PBE0@PBE predicts that Mo2S3Se (space group P2_1/m) ([010] axis strained by +1.5%, remaining dimensions unchanged) has a theoretical direct band gap of 2.521 eV. PBEsol gives Zn5STe4 (space group R3m) (-1.2% isotropic strain within the (0001) plane) a theoretical VBM–CBM gap of 0.45 eV. PBEsol gives Mg2OsH6 (space group Fm-3m) (+3% biaxial (111) strain at constant perpendicular cell length) a lowest ω_opt(Γ) (< 0 if imaginary) of 120.8 cm^-1, a one-third of the trace of the high-frequency dielectric tensor of 5.152, an isotropically averaged refractive index n(λ → ∞) of 2.270 and a linear birefringence (e-ray index minus o-ray index) of -0.009. r2SCAN predicts that La3FeAl2O9 (space group Cmmm) (remark: doubtful: the run may have ended in a false, metastable or unconverged electronic or spin state) has a total magnetic moment per atom of 0.11 μ_B/atom. r2SCAN predicts that IrSi (space group Pm-3m) has a D(E) averaged from about 0.2 eV below to about 0.2 eV above EF of 1.092 states/eV per atom and a mean Fermi speed of 3.461 10⁵ m/s. optB86b-vdW gives Pb3Si (space group R3m) a D(E) averaged from about 0.2 eV below to about 0.2 eV above EF of 0.278 states/eV per atom and a mean Fermi speed of 5.950 10⁵ m/s. r2SCAN predicts that SrRuO3 (space group I4/mcm) (+1.2% uniaxial strain along [100]) has a length of lattice vector c of 7.967 angstrom, a ρ_calc of 6.419 g/cm³, a mean nearest-neighbour distance of 2.105 angstrom, a shortest Ru nearest-neighbour distance of 1.988 angstrom, a longest center-to-vertex distance in the Ru coordination polyhedron of 1.992 angstrom and a mean transverse strain ε_trans of -0.359 %. When unstrained SrRuO3 (orthorhombic, Pnma) is measured, the density is 6.484 g/cm³. PBEsol predicts that InAl2PAs2 (space group Imm2) (+2.4% biaxial strain in the (010) plane, other dimensions held) has a theoretical VBM–CBM gap of 0.87 eV. PET-MAD-S 1.6+D3(BJ) (machine-learned potential) gives GeSi2O6 (space group C222) a volume per atom of 14.4 A^3/atom. MACE-MPA-0 (machine-learned potential) predicts that ScCu2InO4 (space group P2/m) has an isotropic shear modulus μ (Hill approximation) of 34.83 GPa and a Young's modulus E in the Hill approximation of 95.24 GPa. revPBE gives Mg4GeSiO8 (space group P3m1) an effective mass of electrons of 0.41 m_0. MACE-MPA-0+D3(BJ) (machine-learned potential) gives TiSi2O6 (space group C2) (-0.75% isotropic strain within the (001) plane) a volume per atom of 14.2 A^3/atom. MACE-MPA-0 (machine-learned potential) gives HfWN2 (space group P-3m1) (remark: without LO-TO splitting) a maximum zone-center phonon frequency (no LO-TO splitting) of 422 cm^-1. PBE gives Tl3PBr6 (space group Fm-3m) a volume per atom of 36.0 A^3/atom. PBEsol predicts that YHf2Zr (space group P-6m2) has a D(E) averaged from about 0.2 eV below to about 0.2 eV above EF of 0.916 states/eV per atom, a mean Fermi speed of 2.670 10⁵ m/s, an isotropic shear modulus μ (Hill approximation) of 47.96 GPa, a Young's modulus E in the Hill approximation of 121.2 GPa, an elastic constant C11 of 151.6 GPa and an elastic constant C12 of 50.08 GPa. PBE predicts that MnCoNi6 (space group Pmm2) ([010] axis strained uniaxially by +2%) has a D(E) averaged from about 0.2 eV below to about 0.2 eV above EF of 1.169 states/eV per atom, a spin polarization around the Fermi energy of -56.11 % and a largest single-site spin moment (m_max) of 2.978 μ_B. PBEsol predicts that Co4HfZrSi4 (space group C2/m) ([100] axis strained uniaxially by +1%) has an a-axis length of 10.34 angstrom, a unit-cell edge length b of 3.687 angstrom, a length of lattice vector c of 7.385 angstrom, a ρ_calc of 7.823 g/cm³, a mean nearest-neighbour distance of 2.343 angstrom and a shortest Co nearest-neighbour distance of 2.213 angstrom. PET-OMAD-S (machine-learned potential) gives Sn2GeC5 (space group Pmm2) a volume per atom of 14.6 A^3/atom. WC gives RuCoPdNi (space group Pmmm) a theoretical VBM–CBM gap of 0.00 eV. LDA gives W3MoTe8 (space group P-6m2) (-3% isotropic strain within the (0001) plane) an effective mass of electrons of 0.39 m_0. rev-vdW-DF2 gives FeCo (space group Pm-3m) (fixed FePd cell) a total magnetic moment per atom of 2.37 μ_B/atom. In experiments on unstrained FeCo (ordered CsCl type, Pm-3m), the saturation moment per atom is 2.5 μB (298 K, atomically ordered, approximate value). PBE+D3(BJ) predicts that 2H-WSe2 (space group P6_3/mmc) (+2.4% biaxial (0001) strain at constant perpendicular cell length) has a strain energy Es of 15.66 meV atom⁻¹ and a mean in-plane normal stress in the tension-positive convention of 5.206 GPa. PET-MAD-S 1.6 (machine-learned potential) predicts that Zr2CN (space group P4/mmm) (remark: without LO-TO splitting) has a maximum zone-center phonon frequency (no LO-TO splitting) of 476 cm^-1. r2SCAN predicts that Ta2Nb2CN3 (space group P-6m2) (remark: doubtful) has a D(E) averaged from about 0.2 eV below to about 0.2 eV above EF of 0.361 states/eV per atom. r2SCAN+D4 predicts that BiSbSe3 (space group R3m) has an incompressibility of 32 GPa. rVV10 predicts that Pb2TiSnO6 (space group P4mm) (-1% uniaxial strain along [110]) has a strain energy Es of 0.698 meV atom⁻¹ and a stress along the uniaxial loading direction (positive for tension) of -1.469 GPa. PBEsol gives Cd4HgSe5 (space group I-4m2) a lowest ω_opt(Γ) (< 0 if imaginary) of 23.24 cm^-1. PET-OMat-S (machine-learned potential) predicts that tetragonal KNbO3 ([100] axis strained by +2%, remaining dimensions unchanged) has a strain energy Es of 5.022 meV atom⁻¹ and a stress along the uniaxial loading direction (positive for tension) of 5.773 GPa. PBEsol predicts that Zn2GaAl3O8 (space group Cm) (+0.8% isotropic strain within the (100) plane) has an a-axis length of 17.04 angstrom, a unit-cell edge length b of 3.115 angstrom, a length of lattice vector c of 5.395 angstrom, a ρ_calc of 4.775 g/cm³, a mean nearest-neighbour distance of 1.910 angstrom and a shortest Ga nearest-neighbour distance of 1.828 angstrom. PBE+D3(BJ) gives α-ZrNBr (fixed ZrNI cell) a static dielectric constant ε0 of 17.8. PET-OMat-S (machine-learned potential) predicts that Sn6C5 (space group C2/m) (+2.25% shear strain between [010] and [001]) has a strain energy Es of 1.644 meV atom⁻¹ and a stress in shear of 1.463 GPa. r2SCAN gives CoWP (space group Pnma) ([010] axis strained by +1%, remaining dimensions unchanged) a D(E) averaged from about 0.4 eV below to about 0.4 eV above EF of 0.549 states/eV per atom, a strain energy Es of 1.361 meV atom⁻¹ and a stress along the uniaxial loading direction (positive for tension) of 3.811 GPa.